Compound  Case  Functional  Remark  ¹⁷O C_Q [MHz]
amorphous InGaZnO4 of low density (5.53 g/cm³)  O atom (bonded to 1 In and 2 Ga at 1.84 to 2.18 Å) (the lower in coupling of 2 such), defect-free, quenched sample 4  HSE06 on r2SCAN geometries  such values missed their lab check; a learned potential made the glass  5.56